Computed values

Formula, Space group, System, Theory, Remark, Result
Ga₄NP₂Sb, Pmm2, "neutral Ga vacancy defect (Vac_Ga) (next to 4 P), relative to the pure elements, supercell of 32 atoms", r2SCAN, -, ΔE_f 3.1 eV
Zr₆AuSn, Pm3̄, "Sb on the Sn site (Sb_Sn), 1 out of 4", r2SCAN, -, density of states N(E) averaged over approximately E_F ± 0.4 eV 0.794 states/eV per atom
Cu₂ZnSiSe₄, Pmn2₁, "As on the Cu site (As_Cu), 1 out of 8", r2SCAN, -, ΔE_sub 2.5 eV
MgLa₉Sn₂, P4/mmm, "neutral Sn vacancy defect (Vac_Sn), cell size N_atoms = 24", r2SCAN, -, "avg. 1NN radial relaxation around the defect (+ outward, − inward) 0.042 angstrom; maximum change in position of a host atom 0.095 angstrom"
SrCoAsO₆ (112̄0), P312, film 4.9 angstroms in thickness, r²SCAN+rVV10, -, specific surface energy 0.8 J m-2
Au₂CuSn₃ (112̄0), P6₃22, film 11.1 angstroms in thickness, HISS, -, E_vac − E_F 4.6 eV
Lu₄SeS₃, Pm3̄m, -, PBEsol, -, polycrystalline longitudinal sound velocity 4.199 km/s; v_t (polycrystal) 2.147 km/s; Θ_D (elastic) 266.6 K
Ba₅Bi₂O₂, P4/mmm, "Se on the Bi site (Se_Bi) (12-fold site), 1 out of 8", r2SCAN, "doubtful: the moment doesn't fit the electron count, so bands are partly filled on this k-mesh", total magnetic moment per cell 0.750 Bohr magnetons; maximum local spin moment 0.021 Bohr magnetons